First-principles data

An O atom (neighbours Ga at 1.82 Å (which has 4 O), Zn at 2.02 Å (5 O), In at 2.08 Å (5 O); 2.38 Å from the defect) at an O vacancy (charge +2; the missing O was bonded to 1 In and 2 Ga; nearest metals In at 2.3 Å, Ga at 2.5 Å, Zn at 2.9 Å, Ga at 3.1 Å and Ga at 3.5 Å) in low-density a-InGaZnO4 (ρ = 5.53 g/cm³) (broadening of 1 eV, energy axis shifted so the ZnO peak matches experiment) was studied in r²SCAN with a full core hole (remark: such values missed their lab check; a learned potential made the glass), where its rising-edge energy at 0.25 Mb in the O K-edge absorption spectrum equals 531.80 eV, its centre of gravity of the oxygen K-edge X-ray absorption spectrum over 528–548 eV equals 538.17 eV, its location of the 1st of 2 maxima in the O K-edge absorption cross-section equals 535.0 eV and its O K-edge absorption peak energy (2nd of 2 peaks) equals 537.3 eV.